Calculated properties

LiYAuAl (F-43m); PBEsol (remark: doubtful); static dielectric constant: 26.9
Ag$_2$GaSn (P4/mmm, #123); MACE-MPA-0 (machine-learned potential) (remark: without LO-TO splitting); highest-frequency Γ mode without LO–TO splitting: 119 cm^-1
Cu$_8$Ga (I4/mmm, #139); r²SCAN; atomic volume: 11.8 A^3/atom
CaZrNb$_2$B$_8$ (Immm, #71); r²SCAN; atomic volume: 10.0 A^3/atom